First-principles data

Zn2Cr5(PO4)6 in P-1 / r2SCAN+U / average Bader volume per Zn atom 10.1 Å^3 / average Bader volume per Cr atom 8.3 Å^3 / average Bader volume per P atom 2.7 Å^3 / average Bader volume per O atom 13.4 Å^3
PdGaAl in F-43m / r2SCAN / average Bader volume per Pd atom 26.4 Å^3 / average Bader volume per Ga atom 16.4 Å^3 / average Bader volume per Al atom 8.6 Å^3
SrMoO3 in P4/mmm / r2SCAN+U / average Bader volume per Sr atom 16.3 Å^3 / average Bader volume per Mo atom 10.0 Å^3 / average Bader volume per O atom 12.7 Å^3
IrSe2 in Pnma / r2SCAN / average Bader volume per Ir atom 17.5 Å^3 / average Bader volume per Se atom 21.0 Å^3
Rb4Mg2PbSn in Amm2 / r2SCAN / average Bader volume per Rb atom 35.5 Å^3 / average Bader volume per Mg atom 22.1 Å^3 / average Bader volume per Pb atom 82.3 Å^3 / average Bader volume per Sn atom 81.5 Å^3
Y6AsTe5 in C2/m / r2SCAN+rVV10 / average Bader volume per Y atom 17.1 Å^3 / average Bader volume per As atom 34.5 Å^3 / average Bader volume per Te atom 40.6 Å^3
La4As2PTe in P2/m / r2SCAN+rVV10 / average Bader volume per La atom 23.2 Å^3 / average Bader volume per As atom 35.8 Å^3 / average Bader volume per P atom 35.1 Å^3 / average Bader volume per Te atom 40.2 Å^3
MgZr2Rh4Zn in R-3m / r2SCAN / average Bader volume per Mg atom 5.2 Å^3 / average Bader volume per Zr atom 12.5 Å^3 / average Bader volume per Rh atom 20.8 Å^3 / average Bader volume per Zn atom 12.4 Å^3